Compound, Case, Functional, Average Al-F bond length to the surface before the kick [Å], Intragroup Al-F bond length before the kick [Å], Total Bader charge of the group before recoil [e], "q(Al) of the kicked atom (Bader partitioning, before recoil) [e]", "avg. Bader charge (bonded F neighbors, pre-kick) [e]"
F/Al(100) at a coverage of 3.1 atoms/nm², "recoil ejection of AlF from the surface, 1.27 nm² cell, 0 K, initial velocity along the outward normal given to the whole AlF unit, which is anchored by 3 Al-F bonds and whose Al sits 1.62 Å below the top atom", r2SCAN meta-GGA, 1.72, 1.63, 1.69, 2.52, -0.94